Computed values

| crystal | case | method | remark | electron transfer to the electrode from the defect (QTAIM/Bader), number of electrons | nearest-neighbor distance of the Hf atom, to O [Å] | Q_Bader(Hf) [e] |
|---|---|---|---|---|---|---|
| Hf replacing Al in the Mo(110) / a-Al2O3 / Mo(110) stack with 6.2 O atoms per nm² in excess | 2.3 Å from the electrode's outermost atomic layer at interface 1, bonded to 5 O, 8.9×10¹³ cm⁻² | r²SCAN | one site in one model | 0.45 | 2.040 | 2.55 |